| Compound | Symmetry | Case | Method | Average outward displacement of the defect's nearest neighbors [Å] | Maximum host-atom displacement Δr_max [Å] |
|---|---|---|---|---|---|
| Al3Ca2Pt | P63/mmc | neutral aluminum monovacancy (VAl), 36-atom cell | DFT-r2SCAN | 0.005 | 0.172 |